formula & space group & system & method & average volume per atom [A^3/atom] \\
\hline
ScInAl2N4 & P-4m2, #115 & +1.6% biaxial strain in the (001) plane & r2SCAN & 13 \\